{"compound": "aqueous conversion of [Al(C6H6NO6)(H2O)2] (octahedral, singlet, ligand bound by 1 amine N and 3 carboxyl O) to [Al(C6H6NO6)(H2O)] (trigonal bipyramidal, singlet, ligand bound by 1 amine N and 3 carboxyl O)", "system": "balanced by liquid water; ligand, in any protonation state: nitrilotriacetate", "method": "PBE0-D3(BJ)/SMD//B3LYP-D4 with no outer waters", "remark": "not checked against measurements", "standard Gibbs energy change at 25 °C [kJ/mol]": 13.1}
{"compound": "aqueous conversion of [Ga(C3H7NO2)(OH)(H2O)4]²⁺ (octahedral, singlet, ligand bound by 1 carboxyl O, protonated at amine N) to [Ga(C3H6NO2)(H2O)4]²⁺ (octahedral, singlet, ligand bound by 1 amine N and 1 carboxyl O)", "system": "balanced by liquid water; ligand, in any protonation state: β-alaninate", "method": "LC-ωPBE-D3(BJ)/SMD//B3LYP-D4 with no outer waters", "remark": "not checked against measurements", "standard Gibbs energy change at 25 °C [kJ/mol]": -1.9}
{"compound": "aqueous conversion of [TiO(C2H3O2)(OH)2(H2O)2]⁻ (distorted octahedral, singlet, ligand bound by 1 carboxyl O) to [TiO(C2H3O2)(OH)2]⁻ (tetrahedral, singlet, ligand bound by 1 carboxyl O)", "system": "balanced by liquid water; ligand, in any protonation state: acetate", "method": "PBE0-D3(BJ)/SMD//B3LYP-D4 with no outer waters", "remark": "not checked against measurements", "standard Gibbs energy change at 25 °C [kJ/mol]": -16.4}
{"compound": "aqueous conversion of [PbF(OH)(H2O)2] (seesaw, singlet) to [PbF(OH)(H2O)] (trigonal pyramidal, singlet)", "system": "any H2O consumed or released counted as liquid water", "method": "ωB97M-V/SMD//B3LYP-D4 with no outer waters", "remark": "not checked against measurements", "standard Gibbs energy change at 25 °C [kJ/mol]": -6.0}
{"compound": "the aqueous conversion of [MoO3(C2H3O2)2(H2O)]²⁻ (distorted octahedral, singlet, ligand bound by 2 carboxyl O) to [MoO3(C2H3O2)2]²⁻ (octahedral, singlet, ligand bound by 3 carboxyl O)", "system": "balanced by liquid water; ligand, in any protonation state: acetate", "method": "ωB97M-V/SMD//B3LYP-D4 with no outer waters", "remark": "not checked against measurements", "standard Gibbs energy change at 25 °C [kJ/mol]": -9.2}
{"compound": "aqueous conversion of [Sn(NH3)2(OH)(H2O)]⁺ (distorted seesaw, singlet) to [Sn(NH3)2(OH)]⁺ (trigonal pyramidal, singlet)", "system": "any H2O consumed or released counted as liquid water", "method": "ωB97M-V/SMD//B3LYP-D4 with no outer waters", "remark": "not checked against measurements", "standard Gibbs energy change at 25 °C [kJ/mol]": -7.2}
{"compound": "the aqueous conversion of [HfCl3(H2O)5]⁺ (dodecahedral, singlet) to [HfCl3(H2O)3]⁺ (octahedral, singlet)", "system": "balanced by liquid water", "method": "r2SCAN-D4/SMD//B3LYP-D4 with no outer waters", "remark": "not checked against measurements", "standard Gibbs energy change at 25 °C [kJ/mol]": -10.9}
{"compound": "aqueous conversion of [Ag(H2O)5]⁺ (trigonal bipyramidal, singlet) to [Ag(H2O)2]⁺ (linear, singlet)", "system": "any H2O consumed or released counted as liquid water", "method": "PBE0-D3(BJ)/SMD//B3LYP-D4 with no outer waters", "remark": "not checked against measurements; a structure keeps a stray imaginary mode", "standard Gibbs energy change at 25 °C [kJ/mol]": -7.4}
{"compound": "the aqueous conversion of [Ce(C3H3O4)(OH)(H2O)6]²⁺ (dodecahedral, singlet, ligand bound by 1 carboxyl O, protonated at carboxyl O) to [Ce(C3H3O4)(OH)(H2O)6]²⁺ (tricapped trigonal prismatic, singlet, ligand bound by 2 carboxyl O, protonated at carboxyl O)", "system": "ligand, in any protonation state: malonate", "method": "ωB97M-V/SMD//B3LYP-D4 with 12 explicit outer waters and a learned potential's vibrations", "remark": "not checked against measurements; unsure by about 10 kJ/mol", "standard Gibbs energy change at 25 °C [kJ/mol]": 17.0}
{"compound": "aqueous conversion of [MoF6(H2O)] (capped trigonal prismatic, singlet) to [MoF6(H2O)2] (square antiprismatic, singlet)", "system": "any H2O consumed or released counted as liquid water", "method": "ωB97M-V/SMD//B3LYP-D4 with 12 explicit outer waters and a learned potential's vibrations", "remark": "not checked against measurements; unsure by about 10 kJ/mol", "standard Gibbs energy change at 25 °C [kJ/mol]": 3.0}
{"compound": "aqueous conversion of [Cu(CH4N2O)(H2O)2]⁺ (T-shaped, singlet, ligand bound by 1 carbonyl O) to [Cu(CH4N2O)(H2O)3]⁺ (tetrahedral, singlet, ligand bound by 1 carbonyl O)", "system": "balanced by liquid water; ligand, in any protonation state: urea", "method": "ωB97M-V/SMD//B3LYP-D4 with 12 explicit outer waters and a learned potential's vibrations", "remark": "not checked against measurements; unsure by about 10 kJ/mol", "standard Gibbs energy change at 25 °C [kJ/mol]": 6.0}
{"compound": "aqueous conversion of [La(C4H4O6)(H2O)7]⁺ (capped square antiprismatic, singlet, ligand bound by 2 carboxyl O, protonated at alcohol O ×2) to [La(C4H4O6)(H2O)6]⁺ (tricapped trigonal prismatic, singlet, ligand bound by 2 alcohol OH and 1 carboxyl O, protonated at coordinated alcohol O ×2)", "system": "balanced by liquid water; ligand, in any protonation state: L-tartrate", "method": "ωB97M-V/SMD//B3LYP-D4 with no outer waters", "remark": "not checked against measurements", "standard Gibbs energy change at 25 °C [kJ/mol]": -0.7}